DFT results

When PdPt5 (space group C2/m) is calculated with r²SCAN, the volume is 15.2 Å³ per atom.
We ran r²SCAN on ZnAl2Te4 (space group Pmn21) and found that its volume is 31.2 Å³ per atom.